First-principles data

amorphous SiO₂ surface with OH at an areal density of 4.1 nm⁻², I atom (bonded to Hf; I-Hf 2.82 Å; one of 2 alike) of intact adsorbed HfI4, coverage 0.69 per nm²
functional: HSE06 ΔSCF on r2SCAN+rVV10 geometries
remark: not checked against measurements; one small patch, and a learned potential made the glass; the surface is metastable, as it has a lower form
chemical shift ΔEb of the iodine 3d5/2 binding energy relative to iodine bonded to hafnium in HfI₄ vapour: -2.12 eV

amorphous Ga-Zn mixed oxide with a molar Ga-to-Zn ratio of 5:1, O atom (of a hydroxyl; neighbours Ga at 1.82 Å (which has 4 O), Ga at 1.97 Å (6 O); H at 0.979 Å; 0.98 Å from the defect) at interstitial H (charge +1; as a hydroxyl; nearest metals Ga at 2.3 Å, Ga at 2.4 Å, Ga at 2.5 Å, Ga at 2.5 Å and Ga at 3.1 Å)
functional: r2SCAN meta-GGA
remark: not checked against measurements; a learned potential made the glass; without the cell's charged background, about 0.2 eV higher per unit of positive charge; with the core hole its sign may differ
initial-state O 1s core-level binding energy shift relative to the O average in the defect-free film: 0.57 eV
initial-state contribution to the O 1s binding energy shift, referenced to the same atom with no defect present: 1.00 eV

non-crystalline In–Ga–Zn oxide with [In]:[Ga]:[Zn] = 1:3:2, H atom (of a hydroxyl; nearest O at 0.988 and 1.78 Å; its O has Ga at 1.95 Å (which has 3 O), In at 2.15 Å (6 O)) at interstitial H (charge -1; as a hydroxyl; nearest metals Ga at 2.4 Å, In at 2.7 Å, In at 2.8 Å, Ga at 3.1 Å and Zn at 3.4 Å)
functional: LAK on r2SCAN geometries
remark: such values missed their lab check, which had only other elements; a learned potential made the glass; metals trap two of the electrons, and in HSE06 such forms are almost never as stable as charge +1
²H quadrupolar coupling constant (C_Q): 0.224 MHz
quadrupolar asymmetry: 0.06

the reaction cyclo[C(CCH2)CHCH(O)CHCH]* + O* → cyclo[C(CCH)CHCH(O)CHCH]* + OH* on Ru(10-11)
functional: RPBE//rev-vdW-DF2
remark: not checked against measurements
reaction energy at infinite separation of the adsorbed species: 0.31 eV

single F-for-O substitution in an amorphous InGaZnO₄ model obtained by cooling at 270 K ps⁻¹, at an O site originally bonded to Ga at 1.83 Å, Zn at 2.02 Å, In at 2.14 Å, In at 2.21 Å
functional: DD-PBE0
remark: a learned potential made the glass; not checked against measurements; one site in one model; includes a lasting rearrangement of the glass
(+1/−1) defect level below the bottom of the conduction band: -0.23 eV

aqueous conversion of [Ru(HO2)(OH)3(H2O)2] (octahedral, triplet, ligand bound by 1 O, protonated at O) to [Ru(HO2)(OH)3(H2O)2] (octahedral, singlet, ligand bound by 1 O, protonated at O), ligand, in any protonation state: peroxide
functional: r2SCAN-D4/SMD//B3LYP-D4 with no outer waters
remark: not checked against measurements
standard Gibbs energy change (ΔG°, 25 °C): 14.3 kJ/mol

non-crystalline In–Ga–Zn oxide with [In]:[Ga]:[Zn] = 3:1:2, O atom (bonded to 2 In and 2 Zn; 3.76 Å from the defect) at an O vacancy holding one H (charge -1; as H on metal; the missing O was bonded to 3 In; nearest metals In at 1.5 Å, In at 2.2 Å, Ga at 2.5 Å, In at 2.7 Å and In at 3.5 Å)
functional: r2SCAN meta-GGA
remark: such values missed their lab check; a learned potential made the glass; it may ionize in a larger cell; metals trap two of the electrons, and in HSE06 such forms are almost never as stable as charge +1; includes a lasting rearrangement of the glass
electric quadrupole coupling constant C_Q of the O-17 nucleus: -2.50 MHz
quadrupolar asymmetry: 0.87

β-Si₃N₄, Rh interstitial defect, in its lowest form at each charge
functional: HSE06 hybrid DFT
remark: the supercell may bias an open shell's anisotropy; not checked against measurements
lowest eigenvalue of the elastic dipole tensor in charge state 0 (positive for lattice expansion): 0.9 eV
intermediate eigenvalue of the elastic dipole tensor in charge state 0 (positive for lattice expansion): 6.4 eV
largest principal value of the elastic dipole tensor in charge state 0 (positive for lattice expansion): 7.3 eV

threefold-coordinated Si atom (two Si neighbors, one O neighbor, one dangling bond) near the substrate interface in Si(001)/SiO₂/HfO₂ model 2, 0.6 Å into the Si from interface 4, the lower (001) face of Si against SiO2
functional: HSE06 hybrid DFT
remark: one site in one model
total spin magnetic moment (q = -1): 0.00 Bohr magnetons
closest-neighbor bond length of the Si atom, to O, charge state -1: 1.712 Å
Q(Si) from IAO analysis, charge state -1: 0.22 e

V_O+NH near the interface of amorphous HfO₂ on amorphous In₃GaZn₂O₈, 0.5 Å into the amorphous In3GaZn2O8 from interface 1
functional: HSE06 hybrid DFT
remark: one site in one model; the passivant doesn't stay bonded at the defect; includes a wider rearrangement of the stack; this method missed its lab check
(+4/0) charge transition level above the a-In₃GaZn₂O₈ VBM: 1.01 eV

polar orthorhombic (Pca21) HfO₂ with Mn on 6.25% of the cation sites and compensating vacancies on 3.12% of the O sites, stress-free, one quasi-random Hf30Mn2O62 cell, single domain, axis 1 the long one and 3 along the polarization as counted from fluorite
functional: HSE06 hybrid DFT
remark: not checked against measurements
piezoelectric charge coefficient (d33): -1.1 pm/V
piezoelectric charge coefficient (d31): -3.6 pm/V
piezoelectric charge coefficient (d32): -1.9 pm/V
piezoelectric charge coefficient (d15): -3.6 pm/V
piezoelectric charge coefficient (d24): 5.0 pm/V
piezoelectric strain coefficient d33,f of a laterally clamped film, along c: -2.67 pm/V

Cl substituting for Co at the Σ9 (221)[1-10] symmetric tilt grain boundary in fluorite CoSi2, substituting on the most compressed Co site, one solute atom per 1.27 nm²
functional: r2SCAN meta-GGA
remark: not checked against measurements
E_seg relative to a substitutional site in bulk CoSi₂ (negative if bound): 0.46 eV

CdI2-type HfS₂, Zn substituting for Hf
functional: HSE06 hybrid DFT
nearest-neighbor Zn-S distance (charge state 0): 2.28 Å
Δr(Zn) from the lattice site, q = 0: 0.96 Å
nearest-neighbor Zn-S distance (charge state -2): 2.54 Å
Δr(Zn) from the lattice site, q = -2: 0.02 Å

Be-substituted wurtzite Al₀.₇₅Sc₀.₂₅N, 6.25% on cation sites, with 2.08% of N sites vacant to compensate, stress-free, one quasi-random Al33Sc12Be3N47 cell, single domain
functional: r2SCAN+rVV10
clamped-ion contribution to the piezoelectric constant e33: -0.50 C/m²
piezoelectric tensor component e33, internal-displacement contribution: 2.59 C/m²
clamped-ion elastic constant C33: 383 GPa

Y-O bond breaking by HCl(aq) in Y₂O₃ modeled as an Y(OH)₂(H₂O)-OY(OH)₂(H₂O) cluster, 3 further explicit waters, etchant at 1 mol/L, its parts already together, a path on which the metal first binds the new group
functional: ωB97M-V/SMD//B3LYP-D4
remark: this method missed its lab check; includes the metal's uptake of water; the metal may hold too few waters; forms with a further bridge, which can be much lower, were left out
electronic complexation energy (reactant complex minus separated reactants): -213.0 kJ/mol
electronic energy of transition state 1 (yttrium–chlorine bond formation) referenced to the infinitely separated reactants: -199.2 kJ/mol
electronic energy ΔE of the intact-bond intermediate with a new non-aqua ligand on the metal, measured from the isolated reactants: -216.3 kJ/mol
electronic energy ΔE of the second TS (rupture of the Y–O bond) measured from the separated reactants: -160.1 kJ/mol
electronic energy of the product complex relative to the isolated reactants: -175.3 kJ/mol

an isolated pair of neutral P and Pd atoms, lowest electronic state found, head-on collision, by centre-of-mass energy
functional: scalar-relativistic PBE0
remark: not checked against measurements
apsis of the collision at 1000 eV: 0.541 Å
apsis of the collision at 3000 eV: 0.3695 Å

(Zn, Ta)-codoped w-AlN with Zn on 4.17% and Ta on 2.08% of cation sites, stress-free, one quasi-random Al45Zn2TaN48 cell
functional: r2SCAN meta-GGA
open-circuit longitudinal sound velocity along the c axis: 10.40 km/s

Si(100)-(2×1), with one Br on each dimer atom, etch step (*Si)2(*SiBr)SiBr + HF(g) → (*Si)2(*SiBr)SiF + HBr(g) (HF replacing Br), 1.18 nm² cell
functional: RPBE//r2SCAN+rVV10
remark: not checked against measurements
initial-state adsorption energy Ead (negative for binding): 0.34 eV
net energy change from isolated reactants to isolated products: -0.39 eV
ΔE (separated reactants → adsorbed products): -0.40 eV
desorption energy of the gas-phase product: 0.02 eV

α-GeSe (Pnma), N substituting for Se
functional: r2SCAN+rVV10 with HSE06 band edges
remark: not converged with the cell's size; this method missed its lab check
acceptor ionization energy (0/−1): 0.19 eV
(0/−1) defect level below the bottom of the conduction band: 1.16 eV

As dangling bond (back-bonded to two Ga and one In) with added F near the Al₂O₃/In₀.₅Ga₀.₅As(110) interface, 0.6 Å into the In0.5Ga0.5As from interface 1, the upper (110) face of In0.5Ga0.5As against Al2O3
functional: HSE06 hybrid DFT
remark: one site in one model; the defect moves or rebonds away from this site; the site was built around H, so may be tight; a lower structure may be missing; the passivant doesn't stay bonded at the defect; not checked against measurements
binding energy (positive if bound) relative to interstitial F 8.0 Å into the In0.5Ga0.5As (Fermi level at the VBM of In0.5Ga0.5As): 1.96 eV
binding energy (positive if bound) relative to interstitial F 8.0 Å into the In0.5Ga0.5As (Fermi level at mid-gap of In0.5Ga0.5As): 1.87 eV
binding energy (positive if bound) relative to interstitial F 8.0 Å into the In0.5Ga0.5As (Fermi level at the CBM of In0.5Ga0.5As): 1.87 eV

wurtzite AlN (P6₃mc), Ru substituting for Al, net spin 0 μB at charge +1 and 1 μB at charge 0
functional: DD-r2SCAN
remark: such values missed their lab check
emission linewidth at 0 K for electron capture by the +1 charge state: 0.59 eV
PL band width W(0 K) for hole capture by the 0 state: 0.57 eV

S substituting for Si at the coincidence interface of tetragonal MoSi2(110) with Ru(0001), one solute atom per 1.24 nm², matched at 7:19 surface cells, rotated by 4.2°, Ru strained by 1.6% and 1.3%
functional: r2SCAN meta-GGA
remark: not checked against measurements; an idealized interface, with no sites tried inside the Ru
solute segregation energy to the energetically preferred site from a substitutional site in bulk MoSi₂ (negative if bound): -1.36 eV

amorphous Na2Si2O5, reaction Na-O + H2O → Na-OH + H-O of one molecule with one Na-O bond, at one 2.48 Å bond picked for a low transition state, with the attacked Na bonded to 4 O, and the leaving O to 1 Si and 3 Na at angles of 96°, 120° and 121° to the bond
functional: r2SCAN on r2SCAN+rVV10 geometries
remark: not checked against measurements; a learned potential made the glass; other bonds change too; the search is unsure in glasses with a metal; includes a lasting rearrangement of the glass
reactant complex energy with respect to the isolated molecule and the empty glass: -1.07 eV

hexagonal LuPdAl (P-62m), (11-20) top surface, current in that plane and perpendicular to [0001], single crystal with fully diffuse surfaces
functional: PBEsol + a Boltzmann size-effect model
remark: not checked against measurements; its bulk resistivity comes from a calculation that missed its lab check; the lattice has imaginary phonons at 295 K in one or more functionals
295 K resistivity of a square nanowire, 5 nm × 5 nm cross-section: 71.7 μΩ·cm
295 K resistivity of a square nanowire, 10 nm × 10 nm cross-section: 54.8 μΩ·cm
295 K resistivity of a square nanowire, 20 nm × 20 nm cross-section: 46.4 μΩ·cm